Simulation summary

Al_Ga[0] (site 3 of 3) in InGa₃Al₃Sb₇ [Imm2] (28-atom host supercell, chemical potentials taken from the elemental phases) was studied in r²SCAN+D3(BJ), where its ΔE_f equals -0.05 eV.
Within PBEsol, Gaᵢ[0] in SrLaGa₂ [P1̄] (32-atom host supercell, chemical potentials taken from the elemental phases) is found to have a ΔE_f of 0.36 eV.
Within HSE06, v_Ag[0] (site 3 of 4) in Au₄Ag₇Sb [C2/m] (36-atom host supercell, chemical potentials taken from the elemental phases) (remark: doubtful: it includes the strain energy of another functional's geometry) is found to have a ΔE_f of 0.34 eV.
V_Ni[0] in CaNiSi₃ [I4mm] (25-atom host supercell, chemical potentials taken from the elemental phases) was studied in HSE06 (remark: doubtful: it includes the strain energy of another functional's geometry), where its ΔE_f equals 2.70 eV.
A neutral Se-on-Pb antisite in Li2PbGeS3Se [Cm] (32-atom cell, from the pure elements) was studied in LDA (remark: doubtful: it includes the strain energy of another functional's geometry), where its ΔE_f equals 2.21 eV.
Ti_Ta[0] in TiTaCo₂Al₄ [P4mm] (32-atom host supercell, chemical potentials taken from the elemental phases) was studied in AM05 (remark: doubtful: it includes the strain energy of another functional's geometry), where its ΔE_f equals -0.47 eV.
V_O[0] (5-fold site) in Ca₆InO₈ [Fm3̄m] (30-atom host supercell, chemical potentials taken from the elemental phases) was studied in SevenNet-l3i5 (machine-learned potential), where its ΔE_f equals 1.09 eV.
Within r²SCAN+SOC, Teᵢ[0] in ordered Cd₀.₂Zn₀.₈Te [I4̄] (30-atom host supercell, chemical potentials taken from the elemental phases) (remark: doubtful: it includes the strain energy of another functional's geometry) is found to have a ΔE_f of 2.48 eV.
Cuᵢ[0] in WO₃ [P4̄2₁m] (W-rich case, periodic cell with 32 atoms) was studied in PET-MAD-S 1.6 (machine-learned potential), where its ΔE_f equals 1.30 eV.
As_Sb[0] in Al₄P₂AsSb [Amm2] (48-atom host supercell, chemical potentials taken from the elemental phases) was studied in r²SCAN+D4 (remark: doubtful: it includes the strain energy of another functional's geometry), where its ΔE_f equals -1.12 eV.
Within LDA, v_Si[0] (next to 3 Ge, 2 Mo, 2 Si and 3 W) in W₂MoGe₃Si₃ [Cm] (27-atom host supercell, chemical potentials taken from the elemental phases) (remark: doubtful: it includes the strain energy of another functional's geometry) is found to have a ΔE_f of 2.59 eV.
V_O[0] (next to 2 Ti) in Ba₃Ti₂PbO₉ [P3̄m1] (30-atom host supercell, chemical potentials taken from the elemental phases) was studied in SevenNet-0 (machine-learned potential), where its ΔE_f equals 1.33 eV.
Within HSE06, v_Rh[0] in Rh₂NiGa₃ [P4/mmm] (24-atom host supercell, chemical potentials taken from the elemental phases) (remark: doubtful: it includes the strain energy of another functional's geometry) is found to have a ΔE_f of 1.77 eV.
Within MACE-MPA-0 (machine-learned potential), a neutral Sr-on-Ca antisite (site 2 of 3) in SrCa5Ag6 [P2/m] (24-atom cell, from the pure elements) is found to have a ΔE_f of 0.12 eV.
Within HSE06, v_Al[0] (next to 4 Al, 2 Ir and 6 Pt) in IrPt₂Al₃ [I4/mmm] (24-atom host supercell, chemical potentials taken from the elemental phases) (remark: doubtful: it includes the strain energy of another functional's geometry) is found to have a ΔE_f of 1.93 eV.
V_Al[0] (14-fold site) in MnCu₃Al₄ [P4/mmm] (32-atom host supercell, chemical potentials taken from the elemental phases) was studied in PBEsol, where its ΔE_f equals 1.83 eV.
Sb_Al[0] (site 2 of 4) in InGaAl₄Sb₆ [P1] (24-atom host supercell, chemical potentials taken from the elemental phases) was studied in vdW-DF-cx (remark: doubtful: it includes the strain energy of another functional's geometry), where its ΔE_f equals 1.60 eV.
Within r2SCAN, v_Bi[0] in BiP [P2/m] (Bi-rich case, periodic cell with 32 atoms) is found to have a ΔE_f of 1.60 eV.
Coᵢ[0] in Y₂Co₂Ga [P4/mbm] (30-atom host supercell, chemical potentials taken from the elemental phases) was studied in r2SCAN, where its ΔE_f equals 1.17 eV.
Within r2SCAN, a neutral Cu interstitial in CsNbP2O8 [C2/m] (36-atom cell, from the pure elements) is found to have a ΔE_f of 1.63 eV.
Within HSE06, a neutral Ba vacancy in BaCaAu2Sb2 [P-3m1] (24-atom cell, from the pure elements) (remark: doubtful: it includes the strain energy of another functional's geometry) is found to have a ΔE_f of 3.78 eV.
Within MACE-MPA-0 (machine-learned potential), v_Ga[0] (site 1 of 5) in InGa₅AlAs₇ [R3m] (42-atom host supercell, chemical potentials taken from the elemental phases) is found to have a ΔE_f of 2.68 eV.
Within HSE06, v_S[0] (site 1 of 2) in AgAuS₂ [P2₁/c] (32-atom host supercell, chemical potentials taken from the elemental phases) (remark: doubtful: it includes the strain energy of another functional's geometry) is found to have a ΔE_f of 1.79 eV.
A neutral K vacancy (site 2 of 2) in K2CaSnO4 [P2/m] (32-atom cell, from the pure elements) was studied in r²SCAN+D3(BJ)-ATM, where its ΔE_f equals 3.99 eV.